Simulation summary

- C12H11CuIN3S2 (P-1): r2SCAN+rVV10 shifted to the HSE06 gap lowest photon energy with direct absorption coefficient α_dir ≥ 1 μm⁻¹ 2.79 eV, calculated absorption onset relative to the band gap 0.02 eV, lowest photon energy with direct absorption coefficient α_dir ≥ 10 μm⁻¹ 3.52 eV, absorption coefficient at 589 nm from direct transitions 0.00 per μm, photovoltaic efficiency limit of a 0.5 μm film from direct optical transitions 6.6 %
- Sc5Pt4Al (P4/mmm): r2SCAN volume 18 Å³ per atom